{"compound": "AlAu6", "space_group": "No. 148", "method": "DFT-PBEsol", "reflectivity at 589 nm [%]": 73.70, "absorption index k at 589 nm": 3.407, "absorption index k at 193 nm": 1.651}
{"compound": "PbCuHf", "space_group": "No. 62", "method": "DFT-r2SCAN", "reflectivity at 589 nm [%]": 51.41, "refractive index at a wavelength of 589 nm": 3.478, "refractive index at a wavelength of 193 nm": 1.314, "absorption index k at 193 nm": 2.598}
{"compound": "TiTa2HfO8", "space_group": "No. 10", "method": "vdW-DF2", "reflectivity at 589 nm [%]": 5.895, "refractive index at a wavelength of 589 nm": 1.639, "absorption index k at 589 nm": 0.043, "refractive index at a wavelength of 193 nm": 1.890, "absorption index k at 193 nm": 1.088}
{"compound": "Ga6N2P3Sb", "space_group": "No. 6", "method": "DFT-PBEsol", "reflectivity at 589 nm [%]": 33.77, "refractive index at a wavelength of 589 nm": 3.562, "absorption index k at 589 nm": 0.838, "refractive index at a wavelength of 193 nm": 1.584, "absorption index k at 193 nm": 2.599}
{"compound": "RhPbO3", "space_group": "No. 194", "system": "on the lattice of BaRhO3", "method": "DFT-PBEsol", "reflectivity at 589 nm [%]": 25.53, "refractive index at a wavelength of 589 nm": 2.745, "absorption index k at 589 nm": 0.848, "refractive index at a wavelength of 193 nm": 1.385}
{"compound": "HfPdNiAl", "space_group": "P-3m1", "method": "optPBE-vdW", "reflectivity at 589 nm [%]": 42.57, "refractive index at a wavelength of 589 nm": 3.298, "absorption index k at 589 nm": 2.121, "refractive index at a wavelength of 193 nm": 1.413, "absorption index k at 193 nm": 1.963}
{"compound": "SnHgAu2S2Te2", "space_group": "No. 42", "method": "DFT-PBEsol", "reflectivity at 589 nm [%]": 34.00, "refractive index at a wavelength of 589 nm": 3.048, "absorption index k at 589 nm": 1.445, "refractive index at a wavelength of 193 nm": 1.530, "absorption index k at 193 nm": 1.902}
{"compound": "SnHgSe", "space_group": "No. 129", "method": "DFT-PBEsol", "reflectivity at 589 nm [%]": 65.27, "refractive index at a wavelength of 193 nm": 0.751, "absorption index k at 193 nm": 1.516}
{"compound": "GaZn2Au", "space_group": "No. 123", "method": "AM05", "reflectivity at 589 nm [%]": 74.01, "refractive index at a wavelength of 589 nm": 2.693, "absorption index k at 589 nm": 5.273, "refractive index at a wavelength of 193 nm": 0.755, "absorption index k at 193 nm": 1.777}
{"compound": "Al5AgTi4", "space_group": "No. 123", "system": "+2.4% uniaxial strain along [001], other dimensions held", "method": "DFT-r2SCAN", "reflectivity at 589 nm [%]": 51.16, "refractive index at a wavelength of 589 nm": 3.110, "absorption index k at 589 nm": 2.929, "refractive index at a wavelength of 193 nm": 1.382, "absorption index k at 193 nm": 2.642}
{"compound": "Co2NiCuO4", "space_group": "No. 10", "method": "DFT-PBEsol", "reflectivity at 589 nm [%]": 48.42, "refractive index at a wavelength of 589 nm": 2.893, "refractive index at a wavelength of 193 nm": 1.675}
{"compound": "cotunnite hafnium oxide", "space_group": "No. 62", "system": "+1% uniaxial strain along [010]", "method": "G0W0+BSE", "reflectivity at 589 nm [%]": 15.98, "refractive index at a wavelength of 589 nm": 2.332, "experimental value": "unstrained HfO2 (phase not stated): refractive index = 2.122 (at 589 nm)"}
{"compound": "RhNi5MnTa", "space_group": "No. 47", "system": "+1.6% uniaxial strain along [010]", "method": "DFT-PBEsol", "reflectivity at 589 nm [%]": 64.52, "refractive index at a wavelength of 589 nm": 4.295, "absorption index k at 589 nm": 4.515, "refractive index at a wavelength of 193 nm": 1.065, "absorption index k at 193 nm": 2.150}
{"compound": "ZnSnPb2S4", "space_group": "No. 123", "method": "DFT-PBEsol", "reflectivity at 589 nm [%]": 52.39, "refractive index at a wavelength of 589 nm": 5.073, "absorption index k at 589 nm": 2.396, "refractive index at a wavelength of 193 nm": 1.123, "absorption index k at 193 nm": 1.765}
{"compound": "Pb5S2SeTe2", "space_group": "No. 107", "method": "DFT-PBEsol", "reflectivity at 589 nm [%]": 57.35, "refractive index at a wavelength of 589 nm": 5.407, "absorption index k at 589 nm": 3.108, "refractive index at a wavelength of 193 nm": 1.148, "absorption index k at 193 nm": 1.759}
{"compound": "W5Ta3", "space_group": "No. 155", "method": "TM", "reflectivity at 589 nm [%]": 62.60, "refractive index at a wavelength of 589 nm": 3.742, "absorption index k at 589 nm": 4.188, "refractive index at a wavelength of 193 nm": 2.031, "absorption index k at 193 nm": 2.848}
{"compound": "Sn2MoS2Se4", "space_group": "No. 156", "method": "r²SCAN+rVV10", "reflectivity at 589 nm [%]": 26.94, "refractive index at a wavelength of 589 nm": 3.082, "absorption index k at 589 nm": 0.460, "refractive index at a wavelength of 193 nm": 2.379, "absorption index k at 193 nm": 2.161}
{"compound": "SnCuNi2", "space_group": "No. 38", "system": "on the lattice of Ni2AgSn", "method": "DFT-PBEsol", "reflectivity at 589 nm [%]": 48.59, "refractive index at a wavelength of 589 nm": 2.596, "absorption index k at 589 nm": 2.696, "refractive index at a wavelength of 193 nm": 1.329, "absorption index k at 193 nm": 2.256}
{"compound": "PtSrGe", "space_group": "No. 198", "method": "DFT-r2SCAN", "reflectivity at 589 nm [%]": 48.77, "refractive index at a wavelength of 589 nm": 2.821, "absorption index k at 589 nm": 2.725, "refractive index at a wavelength of 193 nm": 1.464, "absorption index k at 193 nm": 1.477}
{"compound": "Cu2MnGeS4", "space_group": "I-42m", "system": "-1% biaxial strain in the (001) plane", "method": "DFT-PBEsol", "reflectivity at 589 nm [%]": 33.67, "refractive index at a wavelength of 589 nm": 3.386, "absorption index k at 589 nm": 1.089, "refractive index at a wavelength of 193 nm": 1.986, "absorption index k at 193 nm": 1.641}
{"compound": "Sn3SeTe2", "space_group": "No. 139", "method": "DFT-r2SCAN", "reflectivity at 589 nm [%]": 68.93, "refractive index at a wavelength of 589 nm": 4.030, "absorption index k at 589 nm": 5.156, "refractive index at a wavelength of 193 nm": 1.342, "absorption index k at 193 nm": 1.543}
{"compound": "Hf2Ni4ZnGa", "space_group": "P-3m1", "method": "DFT-PBEsol", "reflectivity at 589 nm [%]": 47.58, "refractive index at a wavelength of 589 nm": 2.703, "absorption index k at 589 nm": 2.630, "refractive index at a wavelength of 193 nm": 1.369, "absorption index k at 193 nm": 2.259}
{"compound": "Sn6S2PoTe3", "space_group": "No. 12", "system": "+2.25% uniaxial strain along [010]", "method": "SOGGA", "reflectivity at 589 nm [%]": 72.48, "absorption index k at 589 nm": 5.535, "refractive index at a wavelength of 193 nm": 1.190, "absorption index k at 193 nm": 2.064}
{"compound": "NbIr", "space_group": "P4/mmm", "system": "+2% uniaxial strain along [001]", "method": "DFT-r2SCAN", "reflectivity at 589 nm [%]": 55.85, "refractive index at a wavelength of 193 nm": 1.289, "absorption index k at 193 nm": 2.821}